First-principles data

Task: estimate the DFT-HSE06 result for interstitial Pt in 3C-SiC [F-43m] (remark: a lower state may be missing; this method missed its lab check on levels).
Answer: emission width at 300 K (hole capture at charge 0) 0.38 eV